Calculated properties

We ran PBE on Na3H6TaO7 [R3, rhombohedral] and found that its me* is 0.55 m_e. When MoVS3Se [P3m1] (-3.6% biaxial strain in the (0001) plane) is calculated with PBE+D3(BJ), the volume per atom is 16.4 Å3/atom.